{"compound": "NiAgCu2", "space_group": "R3m", "system": "(11-20) surface, 3.9 Å film", "method": "DFT-PBEsol", "net spin moment [μB per atom]": 0.12}
{"compound": "Mn2NiO8", "space_group": "No. 147", "system": "ultrathin sheet, 1 layer", "method": "LDA+U", "net spin moment [μB per atom]": 0.18}
{"compound": "γ′-Ni3Al", "method": "DFT-r2SCAN", "net spin moment [μB per atom]": 0.22, "experiment": "saturation moment per atom 0.0563 μB (magnetization measurement)"}
{"compound": "HfMoO4(110)", "space_group": "No. 141", "system": "3.5 Å film", "method": "DFT-PBEsol", "net spin moment [μB per atom]": 0.33}
{"compound": "MnCr3Co4Ge4", "space_group": "No. 12", "method": "DFT-PBEsol", "net spin moment [μB per atom]": 0.80}
{"compound": "Fe3Ir", "system": "(100) film, about 8 Å thick ({0001} on the underlying hexagonal axes), with Ru for the outermost Fe", "method": "DFT-r2SCAN", "net spin moment [μB per atom]": 0.74}
{"compound": "Fe4CoSi", "system": "(101) film, about 11 Å thick (on the ordered crystal's own axes), with Mn for the outermost Fe", "method": "DFT-HSE06", "net spin moment [μB per atom]": 2.31}
{"compound": "YMn2Ge2", "space_group": "Fmmm", "method": "DFT-r2SCAN", "net spin moment [μB per atom]": 0.91}
{"compound": "DyHg(110)", "space_group": "No. 221", "system": "5.2 Å film", "method": "LDA (VWN)", "net spin moment [μB per atom]": 2.30}
{"compound": "Mn2TiSe4", "space_group": "Cm", "method": "DFT-r2SCAN", "net spin moment [μB per atom]": 1.43}
{"compound": "IrCo7Ni2(100)", "space_group": "No. 12", "system": "18.7 Å film", "method": "DFT-PBEsol", "net spin moment [μB per atom]": 1.31}
{"compound": "Rh5CoAl4(110)", "space_group": "No. 123", "system": "4.2 Å film", "method": "N12", "net spin moment [μB per atom]": 0.25}
{"compound": "InCdTiCl6", "space_group": "P312", "system": "(11-20) surface, 9.9 Å film", "method": "DFT-PBEsol", "net spin moment [μB per atom]": 0.11}
{"compound": "FePt5Zn4", "space_group": "P4/mmm", "method": "PBEsol+SOC", "net spin moment [μB per atom]": 0.35}
{"compound": "Na3Li3ZnNi2O6", "space_group": "No. 157", "method": "DFT-PBEsol", "net spin moment [μB per atom]": 0.27}
{"compound": "TlCuBiCl6", "space_group": "No. 5", "method": "DFT-HSE06", "net spin moment [μB per atom]": 0.11}
{"compound": "L12 PtNi3", "space_group": "Pm-3m", "system": "(311) surface, 6.5 Å film", "method": "DFT-PBEsol", "remark": "doubtful", "net spin moment [μB per atom]": 0.64}
{"compound": "Ti2Co3Al(100)", "space_group": "No. 65", "system": "6.2 Å film", "method": "DFT-r2SCAN", "remark": "doubtful", "net spin moment [μB per atom]": 0.19}
{"compound": "perovskite InCrO3(001)", "system": "10.3 Å film", "method": "r2SCAN+rVV10", "remark": "not the ground state", "net spin moment [μB per atom]": 0.60}
{"compound": "SrFeRhAs2", "space_group": "I-4m2", "system": "(100) surface, 7.9 Å film", "method": "r2SCAN+rVV10", "net spin moment [μB per atom]": 0.41}
{"compound": "GdTe3", "space_group": "No. 63", "method": "rVV10+SOC", "net spin moment [μB per atom]": 1.73}
{"compound": "V3Cr5C4O4", "space_group": "Cm", "method": "DFT-PBEsol", "remark": "doubtful: the cells may be in different spin or electronic states, so their differences needn't come from the stated change", "net spin moment [μB per atom]": 0.01}
{"compound": "PtNi6", "space_group": "R-3m", "system": "(11-20) surface, 3.8 Å film", "method": "DFT-PBEsol", "net spin moment [μB per atom]": 0.72}
{"compound": "VTaO4(001)", "space_group": "No. 14", "system": "10.0 Å film", "method": "DFT-HSE06", "net spin moment [μB per atom]": 0.33}